First-principles data

At the r2SCAN+U level, Ir1 O12 Ti5 (F222) shows a crystallographic density D_x of 4.95 g/cc. At the r2SCAN+U level, Mn1 O4 Sb2 (Pbcn) shows a crystallographic density D_x of 5.22 g/cc. Experimentally, Mn1 O4 Sb2 (Pb3O4 type, P42/mbc) has a density of 5.31 g/cm³ (X-ray density). According to r²SCAN, Ba1 O6 Sr1 Zr2 (Pmn2_1) has a crystallographic density D_x of 5.81 g/cc, a ΔE vs. competing phases of 13 meV per atom and a cohesive energy per atom of 6.81 eV atom⁻¹. At the r²SCAN level, Br18 Hg8 Mg9 (P-31m) shows a crystallographic density D_x of 5.24 g/cc, a ΔE vs. competing phases of 36 meV per atom and a cohesive energy per atom of 2.52 eV atom⁻¹. At the r²SCAN level, Ca2PdAu (P4/mmm) shows a crystallographic density D_x of 7.06 g/cc, a ΔE vs. competing phases of 37 meV per atom, a cohesive energy per atom of 3.67 eV atom⁻¹ and a total DOS at the Fermi energy of 0.41 per eV per atom. At the r²SCAN level, TaS2Cl2 (C2/m) shows a crystallographic density D_x of 4.58 g/cc, a ΔE vs. competing phases of 31 meV per atom and a cohesive energy per atom of 4.48 eV atom⁻¹. According to r2SCAN+rVV10, yttrium(III) telluride (R-3m) has a crystallographic density D_x of 5.39 g/cc, a ΔE vs. competing phases of 74 meV per atom and a cohesive energy per atom of 4.85 eV atom⁻¹. At the r²SCAN level, Rh5Cu (P4/mmm) shows a crystallographic density D_x of 11.93 g/cc, a ΔE vs. competing phases of 35 meV per atom, a cohesive energy per atom of 5.13 eV atom⁻¹ and a total DOS at the Fermi energy of 1.26 per eV per atom. At the r²SCAN level, Ba3 Ge1 K1 Se3 (I-43m) shows a crystallographic density D_x of 4.35 g/cc, a ΔE vs. competing phases of 84 meV per atom and a cohesive energy per atom of 4.08 eV atom⁻¹. According to GGA-PBEsol, Pd4Zn3Si (P4/mmm) has a crystallographic density D_x of 9.88 g/cc, a ΔE vs. competing phases of 35 meV per atom and a total DOS at the Fermi energy of 0.41 per eV per atom. According to r²SCAN, Bi1 Gd1 O16 Zr6 (I-4m2) has a crystallographic density D_x of 6.90 g/cc, a ΔE vs. competing phases of 47 meV per atom and a cohesive energy per atom of 6.86 eV atom⁻¹. According to r2SCAN+rVV10, Rb2CuVTe2Se2 (C2/c) has a crystallographic density D_x of 4.56 g/cc, a ΔE vs. competing phases of 18 meV per atom and a cohesive energy per atom of 3.53 eV atom⁻¹.